{"formula": "Cu6Sn", "sg": "No. 147", "xc": "r2SCAN", "calculated density [g/cm^3]": 8.14, "signed distance to the hull of all other phases (positive above) [meV per atom]": 27, "E_coh per atom [eV per atom]": 3.78, "electronic DOS g(EF) [per eV per atom]": 0.29}
{"formula": "ClCuP", "sg": "No. 63", "xc": "r2SCAN+rVV10", "cell volume per atom [Å^3/atom]": 19}
{"formula": "(100)-oriented O32PPt8ReS6 surface", "sg": "No. 3", "xc": "r2SCAN", "surface energy per unit area [J/m^2]": 0.5}
{"formula": "Ba2CuSe3", "sg": "Pnma", "xc": "r2SCAN", "remark": "the magnetic order is undecided", "magnetization M [μB per atom]": 0.0}
{"formula": "SrAl12O19", "sg": "P63/mmc", "xc": "HSE06", "calculated band-gap energy [eV]": 6.5, "experiment": "band gap = 7.6 eV (magnetoplumbite, approximate)"}
{"formula": "AlGdO2", "sg": "No. 123", "xc": "r2SCAN", "formation energy per atom [eV per atom]": -2.9}
{"formula": "Mn7Ir2Ga", "sg": "I41/amd", "xc": "r2SCAN", "largest atom-resolved magnetic moment [μB]": 3.79, "magnetic polarization J [T]": 0.00, "abs(P(EF)) [%]": 0.00, "E(lowest non-FM order) − E(FM) [meV per magnetic atom]": -270}
{"formula": "Ga3N2", "sg": "No. 36", "xc": "r2SCAN", "calculated density [g/cm^3]": 6.16, "signed distance to the hull of all other phases (positive above) [meV per atom]": 41, "E_coh per atom [eV per atom]": 4.10, "electronic DOS g(EF) [per eV per atom]": 0.08}
{"formula": "ZrNb3C4", "sg": "R-3m", "xc": "PBEsol+DMFT at 600 K with a fixed double counting", "spectral weight on magnetic ions normalised to the total at the poorer edge of the DMFT energy gap, assigned 0 if there is no gap or a broad band sets it [%]": 0.00}
{"formula": "FeMgNiO6Ru", "sg": "No. 146", "xc": "r2SCAN", "modulus of rigidity [GPa]": 87, "Young's modulus E [GPa]": 226}
{"formula": "ClF3Tc", "sg": "No. 35", "xc": "r2SCAN+rVV10", "formation energy per atom [eV per atom]": -2.0}
{"formula": "MnO6SSr", "sg": "No. 149", "xc": "r2SCAN+U", "remark": "the magnetic order is undecided", "largest atom-resolved magnetic moment [μB]": 2.59, "magnetic polarization J [T]": 0.33, "E(lowest non-FM order) − E(FM) [meV per magnetic atom]": 0.0}
{"formula": "Be2Mn9Nb6Zr2", "sg": "No. 187", "xc": "r2SCAN", "calculated band-gap energy [eV]": 0.0}
{"formula": "Cd4Ta2O9", "sg": "P-3c1", "xc": "an optimally tuned hybrid with spin-orbit coupling", "calculated band-gap energy [eV]": 4.4}
{"formula": "As4BaGe2Rh2", "sg": "No. 7", "xc": "r2SCAN", "cell volume per atom [Å^3/atom]": 22}
{"formula": "BaTi2Te4", "sg": "C2/m", "case": "(201) surface", "xc": "r2SCAN", "workfunction [eV]": 4.7}
{"formula": "MoN6Zr3", "sg": "No. 134", "xc": "r2SCAN", "cell volume per atom [Å^3/atom]": 14}
{"formula": "Au2OSe4Zr", "sg": "No. 11", "xc": "r2SCAN+rVV10", "calculated density [g/cm^3]": 7.59, "signed distance to the hull of all other phases (positive above) [meV per atom]": 111, "E_coh per atom [eV per atom]": 4.36}
{"formula": "Ge2MoTi", "sg": "No. 55", "case": "no spin", "xc": "r2SCAN", "cell volume per atom [Å^3/atom]": 16}
{"formula": "HMnO5Rh2", "sg": "No. 187", "xc": "r2SCAN+rVV10", "E(trial's own order) − E(lowest order found, collinear or not) [meV per magnetic atom]": 18.2, "frozen-geometry noncollinear (NCL) energy gain [meV per magnetic atom]": 24.4, "relative spin angle θ for the closest neighbors that are not collinear [deg]": 120, "stabilisation energy of non-collinear magnetic order with respect to the lowest-energy collinear order [meV per magnetic atom]": 18.2, "noncoplanar stabilization energy relative to the most stable coplanar or collinear spin configuration [meV per magnetic atom]": 0.0, "magnetization allowing for noncollinear spins [T]": 0.00}
{"formula": "FRe3Se4", "sg": "No. 12", "xc": "r2SCAN+rVV10", "incompressibility [GPa]": 46}
{"formula": "Al2GeMgO6", "sg": "No. 14", "xc": "r2SCAN", "formation energy per atom [eV per atom]": -2.8}
{"formula": "MoO6Sr3Y", "sg": "No. 167", "xc": "r2SCAN", "calculated density [g/cm^3]": 5.57, "E_coh per atom [eV per atom]": 5.87}
{"formula": "Cu2O6V3", "sg": "No. 2", "xc": "r2SCAN+U", "calculated density [g/cm^3]": 4.69, "signed distance to the hull of all other phases (positive above) [meV per atom]": 86}
{"formula": "ReCoB", "sg": "Pnma", "case": "(210) surface, no spin", "xc": "r2SCAN", "workfunction [eV]": 5.2}
{"formula": "PdSn", "sg": "No. 194", "xc": "r2SCAN", "formation energy per atom [eV per atom]": -0.5}
{"formula": "MnFe2Pd", "sg": "Immm", "case": "(012) surface", "xc": "r2SCAN", "surface energy per unit area [J/m^2]": 1.9}
{"formula": "Ba2Sr2BiSbTe", "sg": "P212121", "xc": "HSE06", "calculated min. direct gap [eV]": 1.73}
{"formula": "(100)-oriented O4TcTi surface", "sg": "No. 109", "xc": "r2SCAN", "surface energy per unit area [J/m^2]": 1.0}
{"formula": "Ac4As2F10Ge4Hf5Ni3Pt2", "sg": "No. 160", "xc": "r2SCAN", "Debye-averaged speed of sound [km/s]": 2.67, "fastest elastic wave speed in any crystal direction [km/s]": 4.78, "minimum sound velocity over all directions [km/s]": 2.10, "polycrystalline acoustic impedance [MRayl]": 43.8, "κ_min (Cahill, 300 K) [W m-1 K-1]": 0.72}
{"formula": "NbO4Si", "sg": "No. 1", "xc": "r2SCAN", "cell volume per atom [Å^3/atom]": 13}
{"formula": "GeSSe", "sg": "No. 81", "xc": "r2SCAN+rVV10", "modulus of rigidity [GPa]": 16, "Young's modulus E [GPa]": 40}